Q: What does DFT (r2SCAN) give for ZnBe₂F₆ (#21)?
A: The computed E_gap is 6.65 eV.

Task: estimate the PET-MAD-S 1.6 (machine-learned potential) result for ordered Cd₀.₅Zn₀.₅Se₀.₅Te₀.₂₅S₀.₂₅ (#156).
Answer: atomic volume 26.2 A^3/atom

Q: What does EAM (force field) give for NiPt₂Fe (#123) (under uniaxial strain of -2.4% in the [001] direction)?
A: The atomic volume is 12.7 A^3/atom.

Task: estimate the DFT (PBEsol) result for Mo₂TiSi₆ (#21) (under +4.5% shear between [010] and [001]).
Answer: mean NN distance 2.506 Å, d_min(Mo–first shell) 2.520 Å and maximum first-shell bond length around molybdenum 2.728 Å

Q: What does DFT (PBEsol) give for Pt₂Co₃Fe₅ (#123) (ε_biax = -2% in the (001) plane)?
A: The atomic volume is 11.8 A^3/atom.

Q: What does DFT (PBE) give for ZnMg₂O₃ (#187) (ε_biax = -0.5% in the (0001) plane)?
A: The reciprocal of the direction-averaged inverse hole effective mass is 1.739 m_0, the energy relative to the unstrained structure is 0.471 meV/atom and the direction-averaged in-plane stress σip (positive for tension) is -1.155 GPa.

Q: What does HSEsol give for Pb2HfZrO6 (Fm-3m)?
A: The computed minimum direct band gap is 3.394 eV.

Q: What does DFT (PBE) give for Cd₄Be₃SeTe₆ (#8)?
A: The computed E_gap is 1.32 eV.

Task: estimate the DFT (PBEsol) result for Pt₆FeMn (#123).
Answer: magnetization M 1.09 Bohr magnetons per atom

Q: What does Stillinger-Weber (force field) give for ordered Hg₀.₂Cd₀.₈S₀.₆Se₀.₄ (#160)?
A: The single-crystal elastic constant C44 is 30.66 GPa, the νH is 0.258, the longitudinal wave velocity of the polycrystalline aggregate is 4.221 km s⁻¹, the transverse elastic wave velocity in the polycrystal is 2.412 km s⁻¹ and the Debye temperature from elastic constants is 269.3 K.

Q: What does PET-OMAD-S (machine-learned potential) give for Ga2Al2P3As (Cm) (+1% uniaxial strain along [001])?
A: The energy relative to the unstrained structure is 0.691 meV/atom and the σ (uniaxial, tension positive) is 1.082 GPa.

Q: What does DFT (PBE) give for Cu₄ZrSrSi₄ (#99)?
A: The D_calc is 5.651 g/cm³, the mean NN distance is 2.488 Å, the a is 3.980 Å, the c is 10.12 Å and the average first-shell bond length around the Cu site is 2.396 Å.

Task: estimate the DFT (PBEsol) result for NiCo₂Si₆ (#139).
Answer: DOS near EF (about ±0.2 eV) 0.257 states/eV per atom

Q: What does DFT (LDA) give for ordered Sn₀.₂Si₀.₈C (#119) (+1.5% (100) biaxial strain, out-of-plane dimension fixed) (remark: doubtful)?
A: The reciprocal of the direction-averaged inverse hole effective mass is 0.530 m_0.

Q: What does DFT (PBEsol) give for ordered SnGe₀.₅Si₁.₅P₄ (#6)?
A: The D_calc is 3.215 g/cm³, the mean NN distance is 2.285 Å, the a is 10.05 Å, the b lattice parameter is 3.669 Å, the c is 10.16 Å and the ∠(a, c) of the conventional cell is 117.7 deg.

Q: What does LAK give for ordered Ta₁.₅Nb₁.₅Sn (#155)?
A: The DOS near EF (about ±0.2 eV) is 1.103 states/eV per atom.